{"formula": "MgZn7Se8", "sg": "F-43m", "case": "interstitial Ru, an ordered alloy", "xc": "DFT (r2SCAN)", "ruthenium Bader net charge at a total defect charge of +2 [e]": 0.40, "ruthenium Bader net charge at a total defect charge of +1 [e]": 0.24, "ruthenium Bader net charge at a total defect charge of 0 [e]": 0.08}
{"formula": "Ge4SeS3", "sg": "P-1, triclinic", "case": "Ru interstitial, an ordered alloy", "xc": "r2SCAN+rVV10", "ruthenium Bader net charge at a total defect charge of +2 [e]": 0.14, "ruthenium Bader net charge at a total defect charge of +1 [e]": 0.13, "ruthenium Bader net charge at a total defect charge of 0 [e]": 0.03, "ruthenium Bader net charge at a total defect charge of -1 [e]": -0.01, "ruthenium Bader net charge at a total defect charge of -2 [e]": -0.09}